Simulation summary

Calculations on Ag3Te (Pm-3m, no. 221) with OFR2 (remark: doubtful) yield a density of electronic states g(E) within roughly 0.4 eV on either side of the Fermi level of 0.228 states/eV per atom.

Calculations on ordered Ba3Al0.5Ga1.5GeSi (P1, no. 1) with MACE-MPA-0 (machine-learned potential) yield an alloy formation enthalpy from the C2/c parent compounds Ba3Al2GeSi and Ba3Ga2GeSi of -0.708 meV atom⁻¹.

Calculations on V5Cr3(110) surface (P4/mmm, no. 123) (4.1 Å film) with HSE12s yield a calculated band gap of 0.00 eV.

With r2SCAN meta-GGA, we obtain for YSc2In2N5 (I4/mmm, no. 139) a m_e* of 0.38 m0.

With rMGGAC, we obtain for arsenic monoselenide (AsSe) (Fm-3m, no. 225) a density of electronic states g(E) within roughly 0.4 eV on either side of the Fermi level of 0.540 states/eV per atom.

With optB86b-vdW, we obtain for an Al atom occupying a Si lattice site (Al_Si) in Pt5AgSi (P4/mmm, no. 123) (1 in 4) a density of electronic states g(E) within roughly 0.4 eV on either side of the Fermi level of 0.743 states/eV per atom.

Calculations on Tl2MnGeCl6 (R-3, no. 148) with HISS (remark: not the ground state) yield an orientationally averaged effective hole mass (harmonic average) of 0.498 m0 and a largest atomic spin magnetic moment of 4.584 μ_B.

With r2SCAN+D3(BJ)-ATM, we obtain for Mg3RhCu2(10-10) surface (P-3m1, no. 164) (7.6 Å film) a density of electronic states g(E) within roughly 0.2 eV on either side of the Fermi level of 0.337 states/eV per atom.